Computed values

Ga6Fe6Y (Immm), neutral Va_Ga center (site 3 of 3), 26-atom cell, from the pure elements; PET-OMat-S (machine-learned potential); defect formation enthalpy ΔHf: 2.41 eV
Sr8AsP5 (I-4), Ca_Sr center (site 1 of 2), 6.25% Ca; HSE; DOS within ~0.4 eV of EF: 0.719 states/eV per atom
MgAuCu2 (P4/mmm), neutral Mg-on-Au antisite, 32-atom cell, from the pure elements; HSE (remark: doubtful: it includes the strain energy of another functional's geometry); defect formation enthalpy ΔHf: 0.88 eV
Sn3TaS2Se6 (P2/m); HSE12s; DOS within ~0.4 eV of EF: 0.140 states/eV per atom
Mg6GeO8 (Fm-3m); rigid-ion Morse (force field); volume per atom: 10.1 Å³ per atom
PdCoLaSb2 (P4/nmm), (110) facet, 4.5 Å film; r2SCAN+rVV10; DOS within ~0.2 eV of EF: 0.693 states/eV per atom
U2AsN2 (P-3m1), (11-20) facet, 7.6 Å film; TM; electron work function: 3.03 eV
GaIn4N5 (R3m), Sb_N center (site 5 of 5), 1 in 15; r²SCAN; unit-cell edge length a: 3.535 Å; c: 43.47 Å; avg. dopant–NN distance (4 neighbors): 2.583 Å; per-atom volume change ΔV/V0: 6.252 %